Calculated properties

formula & symmetry & system & functional & ionization energy [eV] \\
\hline
CdSnO3 & P21/m & (010) surface, 11.4 Å film & DFT-LDA & 6.1 \\
Al2GaPAs2 & Imm2 & (010) surface, 11.9 Å film & revTPSS & 5.3 \\
CdHg3ZnTe5 & Imm2 & (100) surface, 9.1 Å film & HSE06 hybrid DFT & 5.4 \\
Cd$_3$Zn$_2$Se$_2$Te$_3$(100) & #44 & d$_{slab}$ = 6.5 Å & GGA-PBEsol & 5.2 \\